Ti₃InC₂ MAX phase was studied in r²SCAN, where its shear modulus equals 122 GPa and its Young's modulus equals 293 GPa.
Within r2SCAN+U, CaV₃O₇ in Pnma is found to have a density of 3.53 g/cm³ and an energy above competing phases of 1 meV/atom.
Within r2SCAN+U, the (011̄) face of SrMgMn(PO₄)₂ in P1̄ is found to have an ionization potential of 6.17 eV.
permingeatite (Cu₃SbSe₄) was studied in Meep, on r2SCAN+rVV10, where its wire-grid extinction ratio at 365 nm equals 19.3 dB and its wire-grid transmittance at 365 nm equals 67 %.
Co₃Ni₈ in C2/m was studied in r²SCAN, where its formation energy equals 0.00 eV/atom.
CuBe₂GaTe₄ in I4̄2m was studied in AMSET without the carriers' screening of phonons (r2SCAN's bands fitted to HSE06's, with spin-orbit coupling), where its share of polar phonons in the pure crystal's scattering of holes at 600 K equals 94 %, its ratio of the best axis's peak power factor with holes at 600 K by AMSET to the worst axis's at that doping equals 1.0, its peak power factor with holes at 600 K by AMSET along the best axis equals 20.8 μW/(cm K²), its conductivity with 10¹⁹ holes per cm³ at 600 K by AMSET equals 95 S/cm and its mobility with 10¹⁹ holes per cm³ at 600 K by AMSET equals 59 cm²/(V s).
NbWNi₆ in P4/mmm was studied in r²SCAN, where its spin polarisation of the current, negative for the minority spin equals 0.00 %, its lowest plasma frequency of any direction equals 2.77 eV, its highest plasma frequency of any direction equals 4.66 eV, its resistivity times mean free path equals 12.6 10⁻¹⁶ Ω m², its resistivity times mean free path, along the best axis equals 9.9 10⁻¹⁶ Ω m² and its resistivity times mean free path, along the worst axis equals 27.4 10⁻¹⁶ Ω m².
Within strained cells' levels (r2SCAN, without spin-orbit coupling), BaGa₂SiSe₆ in P1 is found to have an electrons' deformation potential of 2.1 eV.
Within HSE, spinel tin nitride in Fd3̄m is found to have a calculated band gap of 1.64 eV. When it is measured, the band gap is 1.55 eV (γ, spinel).
β-B2O3 in Cmc21 (temperature: 300) was studied in Boltzmann equation in the hybrid HSE06, where its mean lattice thermal conductivity in HSE06 at 300 K equals 120.44 W/(m K), its lattice thermal conductivity in its worst direction at 300 K by the Boltzmann equation in HSE06 equals 108.84 W/(m K), its ratio of the best direction's lattice thermal conductivity to the worst's at 300 K by the Boltzmann equation in HSE06 equals 1.17, its mean width of the phonons, as a share of their frequency, at 300 K by the Boltzmann equation in HSE06 equals 0.32 % and its share of the lattice thermal conductivity that is tunnelling between modes at 300 K by the Boltzmann equation in HSE06 equals 0.29 %. In experiments on B2O3 (amorphous), the thermal conductivity is 0.58 W/(m K) (300 K).
Within Slack's formula on r2SCAN+U's elastic constants, Li₄CrSbO₆ in C2 is found to have a lattice thermal conductivity at 300 K by Slack's formula of 12.33 W/(m K).
ordered Hf₀.₅Ti₀.₅Pd₃ in P6₃/mmc was studied in r²SCAN, where its width of the hyperbolic range of photon energy equals 0.00 eV, its chroma C* equals 1, its lightness L* equals 82.5, its redness a* equals 0.00, its yellowness b* equals 0.0 and its least plasma energy over polarisations equals 2.32 eV.
Th₂IrBr₂ in R3̄m was studied in r²SCAN, where its width of the clear window above the lowest plasmon equals 0.00 eV, its width of the hyperbolic range of photon energy equals 0.13 eV, its chroma C* equals 5, its lightness L* equals 55, its redness a* equals 1 and its yellowness b* equals -5.
Mg5SeS4 in I4/mmm was studied in HSE, where its lattice thermal conductivity in its best direction at 300 K by the Boltzmann equation in HSE06 equals 7.81 W/(m K).
Within HSE06, on the structure from r2SCAN+U, Mg₃FeO₄ in Pm3̄m is found to have an electronic permittivity of 3.46.
The (110) face of RhPd₃Sb₈ in P2/m was studied in r2SCAN+rVV10, where its surface energy equals 0.82 J/m2.